Calculated properties

We ran HSE06-D3(BJ)//r2SCAN+rVV10 on the etch step *In + *OH + HCl(g) + H2O(g) → *In-Cl + H2O(g) + H2O(g) (HCl turning OH into H2O, with H2O as the proton's relay, with its Cl going to In) on amorphous InGaZnO$_4$ with an OH coverage of 6.9 nm⁻² (periodic surface cell, 1.16 nm² in area) (remark: not checked against measurements; no saddle was found; one patch of a glass that a learned potential made; the barrier from the intact adsorbed state is unknown; the surface is metastable, as it has a lower form) and found that its overall barrier including desorption (largest rise from any state to a later one) is 1.03 eV.
We ran HSE06-D3(BJ)//r2SCAN+rVV10 on a neutral Te atom on Si's site in (2×1) phase of H-covered Si(001) (slab model with a 2.36 nm² lateral cell) (remark: r2SCAN+rVV10 missed its lab check; its electronic state is in doubt) and found that its ΔE(9→4) under a dimer row, negative when favorable is 0.18 eV and its segregation energy from the ninth atomic layer to the top atomic layer, with that site's H gone to the gas as ½ H2 (negative if favourable) is -1.52 eV.
When the reaction HCl(g) → HCl(surface, split or whole) on Si(100)-(2×1) surface with every dimer terminated by one H per atom, loaded with 3.4 HCl/nm² (periodic surface cell, 1.18 nm² in area) is calculated with RPBE//r2SCAN+rVV10 (remark: r2SCAN+rVV10 missed its lab check on metals; a rebuilt layer, which a real surface needn't reach), the coverage-averaged reaction energy, 0 → this coverage is -0.46 eV and the average reaction energy from 2.5 per nm² to this coverage is -0.23 eV.
When Fe$_{Si}$ in zinc-blende GeSi is calculated with r2SCAN, the r$_{min}$(Fe–Ge), charge state q = 0 is 2.39 angstrom and the off-center distance of the Fe dopant, charge state 0 is 0.07 angstrom.